* Na2Ni(CN)4·3H2O (P-1): DFT (r2SCAN) compression modulus 22 GPa
* BeIn2Se4 (I-42m): DFT (r2SCAN) compression modulus 41 GPa
* Y6Tl3O2 (I4/mmm): r2SCAN+rVV10 compression modulus 77 GPa
* CuGa3(NO2)4(NO3)16 (C2): r2SCAN+rVV10 compression modulus 20 GPa
* In3AlO6 (Ia-3): DFT (r2SCAN) compression modulus 181 GPa
* SnCr2TeO8 (Cmmm): r2SCAN+U compression modulus 215 GPa
* Pd2YSi2 (I4/mmm): r2SCAN+rVV10 compression modulus 146 GPa
* anticotunnite dimagnesium silicide: DFT (r2SCAN) compression modulus 60 GPa; vs measured: Mg2Si (Fm-3m): bulk modulus 57 GPa
* V9NiO15 (P-1): DFT (r2SCAN) compression modulus 230 GPa
* InBiO2 (P63/mmc): DFT (r2SCAN) compression modulus 126 GPa
* Ti4ON4 (I4/m): r2SCAN+rVV10 compression modulus 256 GPa
* GaAgY (C2/m): DFT (r2SCAN) compression modulus 83 GPa
* Zn15Cu2Ca2 (R-3m): r2SCAN+rVV10 compression modulus 88 GPa
* CdC2N4H8S2Br2 (Pnma): r2SCAN+rVV10 compression modulus 17 GPa
* V36Rh17SiC18 (P-6m2): DFT (r2SCAN) compression modulus 256 GPa
* ThPr (R-3m): r2SCAN+D4 compression modulus 43 GPa